Calculated properties

With HSE06, we obtain for migration of the C_N–V_N pair in hexagonal BN (neutral charge state) (remark: this method missed its lab check) a migration energy for three-dimensional diffusion of 6.14 eV.
With RPA+ on HSE06's orbitals, we obtain for Asᵢ diffusion in 4H-SiC (1+ charge state, unpaired electrons: 2) (remark: If the spin changes on the way, to 0 unpaired electrons, the barrier in HSE06 could be as low as 3.06 eV; The program warned of lost_moment; this method missed its lab check) a migration energy barrier Em within the (0 0 1) plane of 2.97 eV.